Simulation summary

Y6BiAs2Se3 (space group C2/m) by r²SCAN+rVV10 -> mean energy of the filled arsenic 4s states measured from the Fermi level -11.49 eV, arsenic 4p occupation number per atom 3.9, mean energy of the filled arsenic 4p states measured from the Fermi level -3.40 eV, selenium 4p occupation number per atom 4.7, mean energy of the filled selenium 4p states measured from the Fermi level -4.96 eV